Calculated properties

We ran DFT (r2SCAN) on a statistically disordered mixed crystal of BaMo0.25W0.75O4 [I4_1/a] and found that its average nearest-neighbor distance d(Mo–O) is 1.77 Å and its average nearest-neighbor distance d(W–O) is 1.78 Å.

When a statistically disordered mixed crystal of Bi2Te1.867Se1.133 [R-3m] is calculated with r2SCAN+rVV10, the average nearest-neighbor distance d(Bi–Te) is 3.13 Å and the average nearest-neighbor distance d(Bi–Se) is 3.01 Å.

We ran r2SCAN+rVV10 on a statistically disordered mixed crystal of Pb0.933Hg0.067Te [Fm-3m] and found that its average nearest-neighbor distance d(Pb–Te) is 3.24 Å and its average nearest-neighbor distance d(Hg–Te) is 3.14 Å.

We ran DFT (r2SCAN) on a statistically disordered mixed crystal of V0.25La0.75Pd3 [Pm-3m] and found that its average nearest-neighbor distance d(V–Pd) is 2.82 Å and its average nearest-neighbor distance d(La–Pd) is 2.95 Å.

When a statistically disordered mixed crystal of In0.489Ga0.511As [F-43m] is calculated with r2SCAN+rVV10, the average nearest-neighbor distance d(In–As) is 2.61 Å and the average nearest-neighbor distance d(Ga–As) is 2.47 Å.

We ran r2SCAN+rVV10 on a statistically disordered mixed crystal of In0.108Ga0.892P [F-43m] and found that its average nearest-neighbor distance d(In–P) is 2.51 Å and its average nearest-neighbor distance d(Ga–P) is 2.36 Å.

When a statistically disordered mixed crystal of Lu1.5Sc0.5Si2O7 [C2/m] is calculated with DFT (r2SCAN), the average nearest-neighbor distance d(Lu–O) is 2.22 Å and the average nearest-neighbor distance d(Sc–O) is 2.14 Å.

We ran DFT (r2SCAN) on a statistically disordered mixed crystal of Ni1.5Cu1.5Pt [Pm-3m] and found that its ⟨dNN(Ni–Ni)⟩ is 2.57 Å, its average nearest-neighbor distance d(Ni–Cu) is 2.60 Å, its average nearest-neighbor distance d(Ni–Pt) is 2.58 Å, its ⟨dNN(Cu–Cu)⟩ is 2.59 Å and its average nearest-neighbor distance d(Cu–Pt) is 2.59 Å.

When a statistically disordered mixed crystal of NiW0.375Mo0.625O4 [P2/c] is calculated with r2SCAN+U, the average nearest-neighbor distance d(W–O) is 1.94 Å and the average nearest-neighbor distance d(Mo–O) is 1.94 Å.

We ran DFT (r2SCAN) on a statistically disordered mixed crystal of BaZr0.2Si0.8(PO4)2 [C2/m] and found that its average nearest-neighbor distance d(Zr–O) is 2.06 Å and its average nearest-neighbor distance d(Si–O) is 1.77 Å.

When a statistically disordered mixed crystal of Ge0.625Mg0.375Se [Pnma] is calculated with r2SCAN+rVV10 (remark: The semilocal gap was 0.12 eV narrower at other k-points than at the end members' valleys, so the gap is too wide by about that), the average nearest-neighbor distance d(Ge–Se) is 2.82 Å and the average nearest-neighbor distance d(Mg–Se) is 2.76 Å.

When a statistically disordered mixed crystal of PdSi0.25Sn0.75 [Pnma] is calculated with DFT (r2SCAN), the average nearest-neighbor distance d(Pd–Si) is 2.56 Å and the average nearest-neighbor distance d(Pd–Sn) is 2.73 Å.